Calculated properties

Within HSE, Cu2TlAlSe4 (I-42m, no. 121) is found to have a calculated E_g of 0.40 eV.

TlInCl6 (C2) was studied in M05, where its calculated E_g equals 4.87 eV.